DFT results

According to r²SCAN, YAgSn (P4/nmm, #129) has a formation energy per atom of -0.63 eV per atom.
At the r²SCAN+rVV10 level, Ag2TeSe2S (Cmc21) shows a formation energy per atom of -0.02 eV per atom.
At the r²SCAN+rVV10 level, K$_2$AgAsBr$_6$ (R$\bar{3}$, #148) shows a formation energy per atom of -1.07 eV per atom.
At the r²SCAN level, Sr$_3$ScNb$_2$O$_9$ (P$\bar{3}$m1, #164) shows a formation energy per atom of -3.29 eV per atom.
At the r²SCAN level, Sc$_4$Co$_4$Ge$_7$ (I4/mmm, #139) shows a formation energy per atom of -0.56 eV per atom.
At the r²SCAN+rVV10 level, C13H15N3O3 (Cc) shows a formation energy per atom of -0.28 eV per atom.
At the r²SCAN+rVV10 level, Tl$_4$AlF$_7$ (C2/m, #12) shows a formation energy per atom of -2.57 eV per atom.
At the r²SCAN level, Au$_5$Zn (Cmmm, #65) shows a formation energy per atom of -0.09 eV per atom.
At the r²SCAN+U level, BaEuVO4 (C2) shows a formation energy per atom of -2.99 eV per atom.
At the r²SCAN+rVV10 level, C16H13NO7Zn (P-1) shows a formation energy per atom of -0.46 eV per atom.
According to r²SCAN, CsSb$_2$F$_7$ (C2/c, #15) has a formation energy per atom of -2.64 eV per atom.
At the r²SCAN level, tetragonal SrEuAg2S2F2 (P4mm, tetragonal) shows a formation energy per atom of -2.24 eV per atom.
At the r²SCAN level, C14 LuRu$_2$ shows a formation energy per atom of -0.39 eV per atom.
According to r²SCAN+rVV10, Ag$_2$PdCl$_5$ (Cmcm, #63) has a formation energy per atom of -0.66 eV per atom.
According to r²SCAN, Cs$_2$RbAu$_3$ (P4/mmm, #123) has a formation energy per atom of -0.34 eV per atom.
According to r²SCAN, V$_6$MoSi (Pm$\bar{3}$, #200) has a formation energy per atom of -0.24 eV per atom.
At the r²SCAN level, Mg$_2$NbIn$_4$ (I4/mmm, #139) shows a formation energy per atom of -0.09 eV per atom.
At the r²SCAN+rVV10 level, Ca$_3$InSb$_3$ (Pnma, #62) shows a formation energy per atom of -1.00 eV per atom.
According to r²SCAN+rVV10, RbTl$_2$NbBr$_8$ (P2/m, #10) has a formation energy per atom of -1.11 eV per atom.
At the r²SCAN+rVV10 level, Rb2PtSeS (Imm2) shows a formation energy per atom of -1.07 eV per atom.
At the r²SCAN+rVV10 level, C5H7O2Tl (Iba2) shows a formation energy per atom of -0.36 eV per atom.
According to r²SCAN, MoCr$_{10}$C$_3$ (Fm$\bar{3}$m, #225) has a formation energy per atom of 0.10 eV per atom.
According to r²SCAN, Y$_2$Ni$_3$GaSn$_4$ (P$\bar{4}$m2, #115) has a formation energy per atom of -0.45 eV per atom.
According to r²SCAN+rVV10, Ba$_2$GeSe$_5$ (P2$_1$/c, #14) has a formation energy per atom of -1.41 eV per atom.
At the r²SCAN level, Ba$_3$AuZn (P2$_1$/m, #11) shows a formation energy per atom of -0.39 eV per atom.
According to r²SCAN, MnNiPdAl (I$\bar{4}$m2, #119) has a formation energy per atom of -0.56 eV per atom.
According to r²SCAN, Zr2Ti3Sn4 (P21/c) has a formation energy per atom of -0.51 eV per atom.
According to r²SCAN+U+rVV10, Fe(CO$_3$)$_2$ (P$\bar{3}$, #147) has a formation energy per atom of -1.32 eV per atom.
At the r²SCAN+rVV10 level, Rb$_2$LaYS$_4$ (P2/m, #10) shows a formation energy per atom of -2.17 eV per atom.
According to r²SCAN+rVV10, Ba$_3$Al$_2$P$_4$ (C2/c, #15) has a formation energy per atom of -1.18 eV per atom.
According to r²SCAN, La$_3$ZnAl$_2$ (P$\bar{3}$m1, #164) has a formation energy per atom of -0.36 eV per atom.
At the r²SCAN level, LiAu$_2$Zn$_2$ (C2/m, #12) shows a formation energy per atom of -0.37 eV per atom.